Simulation summary

ZnCo3C in Pm-3m by PBE -> density of states within about 0.2 eV of the Fermi level 0.756 states/eV per atom, spin polarisation near the Fermi level -57.60 %, largest spin moment on one atom 0.379 μB
HgSiBi2 in #156, at 6 GPa by PBEsol -> density of states within about 0.2 eV of the Fermi level 0.474 states/eV per atom, mean Fermi velocity 5.374 10⁵ m/s
AuCuSn2 in P-3m1 by LDA (VWN) -> density of states within about 0.2 eV of the Fermi level 0.327 states/eV per atom, mean Fermi velocity 11.46 10⁵ m/s
B2 ScAl in Pm-3m, -1.2% biaxial strain in the (001) plane by r2SCAN -> density of states within about 0.2 eV of the Fermi level 0.379 states/eV per atom, mean Fermi velocity 4.954 10⁵ m/s, energy relative to the unstrained cell 1.158 meV/atom, mean in-plane stress, positive in tension -0.776 GPa
WMoC in P3m1, -1.5% uniaxial strain along [1-100] by MS2 -> density of states within about 0.2 eV of the Fermi level 0.468 states/eV per atom, mean Fermi velocity 6.604 10⁵ m/s
Pt2Mo-type Ni2Mo in #71, (001) in-plane biaxial strain of +1% by PBE -> density of states within about 0.2 eV of the Fermi level 0.747 states/eV per atom, mean Fermi velocity 3.777 10⁵ m/s, energy relative to the unstrained cell 3.106 meV/atom, mean in-plane stress, positive in tension 3.994 GPa
NbHfN2 in #187 by PBEsol -> density of states within about 0.2 eV of the Fermi level 0.344 states/eV per atom, mean Fermi velocity 4.610 10⁵ m/s
Ni2PdPtGe4 in #6, (001) in-plane biaxial strain of +1% by r2SCAN (remark: doubtful: the average over energy may be far from the value at the Fermi level itself, and can even change the other way) -> density of states within about 0.2 eV of the Fermi level 0.277 states/eV per atom
AlScLaN3 in #156, lattice fixed to that of YScAlN3 by r2SCAN -> density of states within about 0.2 eV of the Fermi level 0.023 states/eV per atom
V2NiPt3Si2 in #6 by r2SCAN -> density of states within about 0.2 eV of the Fermi level 0.530 states/eV per atom, spin polarisation near the Fermi level 20.86 %, largest spin moment on one atom 1.730 μB
GaInNAs in #160, (0001) in-plane biaxial strain of -3% by LDA -> density of states within about 0.2 eV of the Fermi level 0.127 states/eV per atom
WVZrC2 in #160, (0001) in-plane biaxial strain of +1.2% by vdW-DF-cx (remark: doubtful: the k-mesh, or the interpolation on it, may be too coarse) -> density of states within about 0.2 eV of the Fermi level 0.316 states/eV per atom
Al3AuLa in #107, at 6 GPa by LDA -> density of states within about 0.2 eV of the Fermi level 0.238 states/eV per atom
MoTiSnTe6 in #8, (001) in-plane biaxial strain of +1% by LDA -> density of states within about 0.2 eV of the Fermi level 0.523 states/eV per atom
Pd5CoSi2Ge in Amm2 by PBEsol -> density of states within about 0.2 eV of the Fermi level 0.451 states/eV per atom
tetragonal Fe2BaAs2 in #139, (001) in-plane biaxial strain of +1.2% by r2SCAN -> density of states within about 0.2 eV of the Fermi level 0.579 states/eV per atom
MoTi2S2Se4 in #156 by PBE -> density of states within about 0.2 eV of the Fermi level 0.308 states/eV per atom
BiSbTe3 in #8 by r2SCAN (remark: doubtful) -> density of states within about 0.2 eV of the Fermi level 0.023 states/eV per atom
VAsBr in P3m1, +2% uniaxial strain along [1-100], other dimensions held by PBE+D3(BJ) -> density of states within about 0.2 eV of the Fermi level 0.710 states/eV per atom, mean Fermi velocity 1.929 10⁵ m/s, spin polarisation near the Fermi level 34.12 %, largest spin moment on one atom 0.791 μB, energy relative to the unstrained cell 1.780 meV/atom, uniaxial stress, positive in tension 1.392 GPa
In2PBi in R3m by LDA -> density of states within about 0.2 eV of the Fermi level 0.172 states/eV per atom, mean Fermi velocity 3.939 10⁵ m/s
SnAuCdLi in #216 by r2SCAN -> density of states within about 0.2 eV of the Fermi level 0.227 states/eV per atom, mean Fermi velocity 10.88 10⁵ m/s, elastic constant C11 70.99 GPa, elastic constant C12 71.37 GPa, elastic constant C44 29.26 GPa
Ni2Pd in #164 by LDA -> density of states within about 0.2 eV of the Fermi level 1.733 states/eV per atom, mean Fermi velocity 2.521 10⁵ m/s, spin polarisation near the Fermi level -75.02 %, largest spin moment on one atom 0.732 μB
ReTiS3Se in #156 by r2SCAN -> density of states within about 0.2 eV of the Fermi level 0.515 states/eV per atom, spin polarisation near the Fermi level 71.47 %, largest spin moment on one atom 0.489 μB
SnNbS2Se2 in #156, (0001) in-plane biaxial strain of +1.6% by r²SCAN+rVV10 -> density of states within about 0.2 eV of the Fermi level 0.429 states/eV per atom